Computed values

- TaO(OH)2-NHTaO(OH)2 + HCl reaction in water (Ta–N cleavage, cluster model of an oxidized Ta nitride surface), 3 additional explicit water molecules, 1 M preassociated etchant, incoming ligand binds to the metal first: ωB97M-V/SMD//B3LYP-D4 (remark: this method missed its lab check; the change with temperature is unreliable; the metal has fewer neighbors than in many solids, so may react far more easily than its film; the metal may hold too few waters; ωB97M-V's barriers on metals are below measured ones; forms with a further bridge, which can be much lower, were left out) largest free energy barrier at 80 °C measured from the reactants or any preceding minimum 46.0 kJ mol⁻¹, log₁₀(k_TST/s⁻¹) per bond (80 °C, [preassociated etchant] = 1 M) 6.1
- amorphous oxide of Ga and Zn in the atomic ratio 1:1, O atom (bonded to 1 Ga and 3 Zn at 1.88 to 2.19 Å), quenched structure 4, no defects: LAK on r2SCAN geometries (remark: such values missed their lab check; a learned potential made the glass) oxygen-17 quadrupolar coupling C_Q -3.17 MHz
- ordered In0.125Al0.875N (Cm, monoclinic), Pb_Al defect, atomically ordered alloy, substitution at the 2a Wyckoff site, 4 neighbouring N atoms, average site–N distance 1.91 Å: r2SCAN with HSE06 band edges (remark: this method missed its lab check on levels) 0–0 transition energy for hole capture starting from charge state 0 2.95 eV, structural relaxation energy after a defect of charge 0 captures a hole 0.82 eV, average phonon energy ⟨ħω⟩ for hole trapping at a defect of charge 0 68 meV, Huang–Rhys factor (lower bound) for hole capture in the 0 charge state 12.1, classical barrier for nonradiative hole capture in charge state 0 1.37 eV, photoluminescence linewidth at room temperature for recombination of a valence-band hole with the defect in charge state 0 0.60 eV
- Ge–O bond cleavage in Ge(OGeH3)2(OH)-OGeH3 (a cluster model of GeO2) by OH⁻ in aqueous solution, microsolvated by 3 extra waters, 1 mol/L etchant, associative route: ωB97M-V/C-PCM//B3LYP-D4 (remark: this method missed its lab check; the change with temperature is unreliable) log10 of the reaction rate per bond in 1/s from the Eyring equation at 80 °C with 1 M etchant 7.6
- TaB2 (P6/mmm), F trapped at a vacancy of B, F next to 1 B: RPBE on rescaled r2SCAN geometries (remark: not checked against measurements; the real crystal is probably full of vacancies, unlike this ideal one) binding energy of interstitial fluorine to the vacancy excluding ZPE (positive for attraction) 1.78 eV, trapping energy of interstitial fluorine at the vacancy (positive if trapping is favourable, including r2SCAN zero-point energy) 1.78 eV
- SiBrI2(a) → SiI2(a) + Br(a) step on the C49-TiSi2(021) slab terminated by Si (bulk cell with a < c < b): harmonic transition-state theory on RPBE//rev-vdW-DF2 (remark: an adsorbate has partly split; the surface itself rearranges) base-10 logarithm of the per-site reverse rate constant in s⁻¹ at 300 °C and unit coverages 2.5
- W (Im-3m), step along [-111] on the (211) surface, unreconstructed, one layer high, from the vicinal (523) surface with terraces 11.2 Å wide: LDA on rescaled PBEsol geometries (remark: the same calculation in r2SCAN+rVV10 missed its lab check; not converged with the slab's thickness or the k-mesh) ledge formation energy per edge repeat unit 182 meV, ledge energy per unit length 66.7 meV/Å
- hydroxylated ZnO(10-10) surface of wurtzite with 3.0 terminal OH, 3.0 bridging OH and 3.0 H2O molecules per nm², C atom (in C9H21O3Ti; bonded to H, O and 2 C; one of 3 alike) of the adsorbed product of the step O-H* + Ti(OiPr)4 → O-Ti(OiPr)3* + iPrOH, coverage 0.75 × 10¹⁴ cm⁻²: PBEsol ΔSCF on r2SCAN+rVV10 geometries (remark: its lab check passed, but had no case like this; the product may have lower forms) C 1s BE (vs. E_vac of the adsorbate-free surface, one-point calibration to experiment) 291.09 eV
- WN (Pm-3m, cubic), Ar_i defect, Ar kicks one N atom off its site and occupies it, Ar pressure of 1 bar, assuming no compound formation: r2SCAN+rVV10 on rescaled r2SCAN geometries (remark: not checked against measurements; the lowest interstitial has a host atom off its site, which may take a high barrier to reach; in the undisturbed crystal it would dissolve less, bind to vacancies much more strongly and perhaps move faster; the small cell strains the interstitial, raising its energy) log10 of the equilibrium concentration of dissolved Ar in atoms per host atom at 100 °C -128.4, log10 of the equilibrium concentration of dissolved Ar in atoms per host atom at 400 °C -73.9, log10 of the equilibrium concentration of dissolved Ar in atoms per host atom at 800 °C -48.6
- SiO2 on Si0.5Ge0.5(001) strained to Si, Si atom (bonded to 1 H at 1.46 Å and 3 O at 1.63 to 1.65 Å; bonded to the added H; 2.0 Å into the amorphous SiO2 from the interface) at interstitial H (charge -1; 2.0 Å into the amorphous SiO2 from the interface) in a stack: r2SCAN ΔSCF on HSE06 geometries (remark: atoms' shifts narrowly missed their lab check; one small model of the interface; the alloy is an ordered stand-in; the frozen core made Si's shifts 12% too large in test molecules; includes this model's interface dipole) Si 2p binding energy shift referenced to the average in the interior of defect-free Si0.5Ge0.5 2.75 eV
- amorphous SiO2 surface with an OH density of 4.1 nm⁻², etch step (*O)2Si(OH)2 + HF(g) → (*O)SiF(OH)2 + *OH (HF breaking the Si-O back bond), starting geometry around one Si atom: Si-O bonds of 1.60, 1.63, 1.64 and 1.64 Å, in a cell of 1.45 nm²: r2SCAN+rVV10 (remark: one patch of a glass that a learned potential made; one site of one small amorphous model; the surface is metastable, as it has a lower form) length of the newly formed Si-F bond in the product 1.60 angstrom, length of the newly formed O-H bond in the product 0.96 angstrom
- zinc blende BP (F-43m, cubic), Nb_B defect: DD-RSH-CAM (remark: a charge may not be stable; unreliable, as a larger cell changes the relaxation energy greatly) Franck-Condon shift d_FC for capture of an electron by a center of charge +1 0.40 eV, avg. phonon energy (e⁻ capture at q = +1) 26 meV